According to r²SCAN, rhombohedral Ni6IrAl6Si2 (nickel iridium aluminum silicide) (R3m) (non-spin-polarized) has a formation energy from the elements of -0.64 eV atom⁻¹. At the DD-r2SCANH with spin-orbit coupling level, monoclinic LiYS2 (lithium yttrium sulfide) (C2/m) shows an Eg^dir − Eg (DD-r2SCANH) of 0.10 eV. According to r²SCAN, the (10-1) monoclinic BaO5SiTh surface (P21/c) has an ionisation energy of 6.19 eV. At the r2SCAN+rVV10 level, SrTi4Zn (P-3m1) (no spin) shows an atomic volume of 23.2 Å³/atom. According to an optimally tuned hybrid (PBE-based), tetragonal Hg3BeS4 (mercury beryllium sulfide) (I-42m) has a tuned short-range exact-exchange mixing parameter of 24.7 % and a WF spread Ω for the orbital used to tune the hybrid of 2.39 Å². According to DFT-LDA, Ta3Be2Si (Cmcm) has a magnetic moment of 0.00 μB/atom. According to r2SCAN+rVV10, monoclinic Bi2C2O13Rb4Si2 (C2) has a calculated band gap Eg of 4.13 eV. According to r2SCAN+rVV10, In4As3S (I-42m) has a shear elastic modulus of 12 GPa and a Young modulus of 34 GPa. At the r2SCAN+U+rVV10 level, cubic SnMoO4 (tin molybdenum oxide) (P213) shows a magnetic moment of 0.00 μB/atom. According to r2SCAN+rVV10, orthorhombic BaLu2Sn2Se (barium lutetium tin selenide) (Pmmn) has a shear elastic modulus of 28 GPa and a Young modulus of 73 GPa. At the r²SCAN level, Zr4GaSb (P-6m2) shows a calculated band gap Eg of 0.00 eV. According to r²SCAN, the (101) tetragonal As4SiSnZn2 surface (I-4) has an E_surf of 0.73 J/m^2.